{"compound": "rhombohedral KIrS2", "space_group": "R-3m", "method": "r2SCAN meta-GGA", "E_form [eV per atom]": -0.89}
{"compound": "rhombohedral Sn6CuAg5", "space_group": "R-3", "method": "GGA-PBEsol", "E_form [eV per atom]": -0.01}
{"compound": "PtGe2", "space_group": "Pnnm", "method": "r2SCAN meta-GGA", "E_form [eV per atom]": -0.32}
{"compound": "monoclinic ordered Ti2Si0.5Ge0.5WC4", "space_group": "Cm", "method": "PET-MAD-S 1.6 (machine-learned potential)", "E_form [eV per atom]": -0.05}
{"compound": "orthorhombic HfZr5MnZn5", "space_group": "Imm2", "method": "r²SCAN+rVV10", "remark": "doubtful: it includes the strain energy of another functional's geometry", "E_form [eV per atom]": -0.26}
{"compound": "orthorhombic La2Ni2Ga", "space_group": "Cmmm", "method": "GGA-PBEsol", "E_form [eV per atom]": -0.44}
{"compound": "MgSc2Br6", "space_group": "C2/m", "method": "rVV10", "E_form [eV per atom]": -1.79}
{"compound": "rhombohedral ordered Cd0.2Zn0.8S0.4Te0.6", "space_group": "R3m", "method": "r2SCAN meta-GGA", "E_form [eV per atom]": -0.66}
{"compound": "cubic Pd2ZnIn", "space_group": "Fm-3m", "method": "GGA-PBEsol", "E_form [eV per atom]": -0.52}
{"compound": "monoclinic ordered InP0.4As0.6", "space_group": "C2", "method": "HSE06 hybrid DFT", "E_form [eV per atom]": -0.35}
{"compound": "Lu4AlGa3C4", "space_group": "Cm", "method": "PET-MAD-S 1.6 (machine-learned potential)", "E_form [eV per atom]": -0.53}
{"compound": "monoclinic Mg3Zn3S4Se2", "space_group": "Cm", "method": "r²SCAN+rVV10", "E_form [eV per atom]": -1.27}